At the r2SCAN+rVV10 level, Ba5In2Sb6 (Pbam) shows a calculated electronic band gap of 0.2 eV.
At the HSEsol level, Ga2GeTe (I-42d) shows a calculated electronic band gap of 1.1 eV.
According to DFT-HSE06, Cu2MgSiSe4 (I-4) (non-spin-polarized) has a calculated electronic band gap of 2.2 eV.
At the HSEsol level, Ge38Sb7AsI8 (R3) shows a calculated electronic band gap of 1.8 eV.
At the evGW0 level, ordered In0.5Al0.5N (P2_1) shows a calculated electronic band gap of 3.2 eV. Experiment gives In0.5Al0.5N (alloy, wurtzite, P63mc) an optical gap of 2.56 eV (film, sputtered on sapphire, degenerate n-type 10^20-10^21 cm-3, Burstein-Moss shifted).
According to DFT-r2SCAN, zinc tungstate (C2/m) has a calculated electronic band gap of 4.5 eV.
At the HSE06+D3 level, Cu2ZnSnTeSe3 (Cm) shows a calculated electronic band gap of 0.7 eV.
According to an optimally tuned hybrid with spin-orbit coupling, CaGe2O5 (P-1) has a calculated electronic band gap of 5.7 eV.